First-principles data

1. β-mercuric sulfide: r2SCAN (remark: doubtful: it includes the strain energy of another functional's geometry) relative total energy (P3221 phase taken as zero) 17.89 meV/atom